Simulation summary

formula; space group; case; theory; remark; result
ThCr2Si2-type RbCo₂Se₂; -; (100) slab, 7.6 Å film; r2SCAN meta-GGA; -; magnetic moment 1.0 μB/atom
tetragonal CoSn₂; I4/mcm, No. 140; Hf at the Co position, 1 in 8; DFT (PBEsol); -; substitution energy 0.2 eV
triclinic Sn₅Si₆Ge; P1, No. 1; -; DFT (PBEsol); doubtful: the cell and its end members may not have kept one structure; energy of mixing from SiGe and SnSi in the P21 structure 7.132 meV/atom
Ti2SnN; P63/mmc; -; r2SCAN+SOC; -; density of states within about 0.2 eV of the Fermi level 0.718 states/eV per atom
monoclinic Fr₂Zn₂Te₃; C2/m, No. 12; (010) slab, 8.9 Å film; r2SCAN meta-GGA; doubtful: the cells may differ in a second way, such as a distortion that only some of them made, so their differences needn't come from the stated change; electron affinity 2.3 eV
cubic TiPdZnAl; F-43m, No. 216; -; DFT (PBEsol); without LO-TO splitting; highest zone-center phonon 262 cm-1
Ca2Pd4InSn; P-3m1; (10-10) surface, 11.8 Å film; AM05; -; work function 3.0 eV
rhombohedral BaMgAgGa; R3m, No. 160; (11-20) slab, 9.4 Å film; HSE03+SOC; doubtful: it includes the strain energy of another functional's geometry; surface energy 0.6 J/m2
rhombohedral Ni₂CuAl₂; R3m, No. 160; neutral antisite Ni on the Cu sublattice, 35-atom cell; HSE06 hybrid DFT; -; density of states within about 0.4 eV of the Fermi level 0.332 states/eV per atom
A15 V₃Co; -; Pd at the Co position, 1 in 8; DFT (PBEsol); doubtful: the average over energy may be far from the value at the Fermi level itself, and can even change the other way; density of states within about 0.4 eV of the Fermi level 1.087 states/eV per atom
CuGeAsTe; R3m; -; r2SCAN meta-GGA; -; "lattice constant a 4.112 Å; lattice constant c 20.12 Å"
hexagonal MgSc₅; P-6m2, No. 187; Mn at the Sc position (site 1 of 3), 1 in 20; DFT (PBEsol); -; "density of states within about 0.4 eV of the Fermi level 1.496 states/eV per atom; spin polarisation near the Fermi level -0.77 %; net spin moment of the cell 1.519 μB; largest spin moment on one atom 3.376 μB"
triclinic Zn₃AsPO₈; P1, No. 1; -; DFT (PBEsol); -; bulk modulus 82 GPa
HfGeS; P4/nmm; (100) surface, 9.0 Å film; HSE06 hybrid DFT; doubtful: it includes the strain energy of another functional's geometry; surface energy 1.3 J/m2
monoclinic Zn₂WO₄; C2/c, No. 15; (001) slab, 6.5 Å film; HISS; doubtful: the cells may differ in a second way, such as a distortion that only some of them made, so their differences needn't come from the stated change; electron affinity 3.0 eV
orthorhombic NbNi₂; Cmcm, No. 63; (001) slab, 11.0 Å film; DFT (PBEsol); -; "mean distance to the nearest neighbour 2.495 Å; distance between the film's outermost nuclei 8.885 Å; shortest distance between two atoms 2.455 Å"